With HSE06 on r2SCAN geometries, we obtain for an O atom (bonded to 2 Ga and 2 Zn; 3.86 Å from the defect) at an O vacancy holding one H (charge +1; as H on metal; the missing O was bonded to 1 In, 2 Ga and 1 Zn; nearest metals Ga at 1.8 Å, Zn at 2.1 Å, In at 2.3 Å, Ga at 2.3 Å and Ga at 3.4 Å) in InGaZnO4 (amorphous) (remark: such values missed their lab check; a learned potential made the glass) a ¹⁷O quadrupolar coupling constant C_Q of -3.80 MHz.